| formula | space group | method | C33 [GPa] | C44 [GPa] | polycrystalline Poisson's ratio ν (Hill average) |
|---|---|---|---|---|---|
| AsSCl | P3m1 | PBEsol+D3 | 43.52 | 17.51 | 0.258 |